DFT results

pair of bare Cu(111) and, as its reference, amorphous SiO2 with 4.1 OH/nm², initial uptake of (cyclopentadienyl)trimethoxohafnium with no inhibitor, precursor at 10 Pa by transition-state theory on rev-vdW-DF2//r2SCAN+rVV10 (no better than guessing on published processes) (remark: this method missed its lab check on sticking probabilities; first steps on ideal surfaces, not a film's selectivity; one patch of a glass that a learned potential made; the slab has a lower form; this approach missed its lab check on selectivity) -> log10 of the Cu(111)/SiO2 uptake rate ratio at 150 °C -7.6, log10 of the Cu(111)/SiO2 uptake rate ratio at 250 °C -7.4